OH-terminated α-Al₂O₃(0001) with 15.3 bridging OH nm⁻², band of the Al-O stretch of OH bonded to two Al and Mo (mixed with the bend of OH bonded to two Al and Mo; antisymmetric Mo-O stretch of O bonded to two Al and Mo; one mode per cell) at the reacting site before the step O-H* + (O)2MoF4* → (O)3MoF3* + HF (earlier: MoF6 binds at O-H and loses F as HF, then the grafted group loses F as HF to another O-H), 1.4 nm² cell
functional: rev-vdW-DF2
remark: such values missed their lab check in r2SCAN+rVV10; less sure, as it couples to atoms that were held
wave number (harmonic): 682 cm-1

Ru(0001) with hcp-site O at one-quarter-monolayer coverage in a (2×2) arrangement, band of the antisymmetric W-F stretch of F bonded to W (one mode per cell) at the reacting site after the step WF6 → WF5* + F*, 1.0 nm² cell
functional: r²SCAN+rVV10
remark: such values missed their lab check in r2SCAN+rVV10; the product may have lower forms
wave number (harmonic): 708 cm-1

hydroxylated wurtzite ZnO(0001), with 5.6 bridging OH per nm², gain peak (mostly the O-H stretch of hydrogen-bonded OH bonded to Hf and Zn) in the infrared difference spectrum (after less before, reacting groups only, field normal to the surface, 20 cm-1 line width) of the step O-H* + HfCl4 → O-HfCl3* + HCl, 1.1 nm² cell
functional: r²SCAN+rVV10
remark: such values missed their lab check in r2SCAN+rVV10; the slab has an unscreened polarization field; the product may have lower forms
wave number (harmonic): 1991 cm-1

HfO₂ (Pca2₁), Zr-H pair (Zr_Hf–Hᵢ), charge -1, C1 symmetry, local vibrational mode: the 2nd highest of 3
functional: HSE06 at r²SCAN's lattice
wave number within the harmonic approximation: 1353 cm-1